PbSnCa6O2 in Fm-3m, #225 / LDA / B_0 66 GPa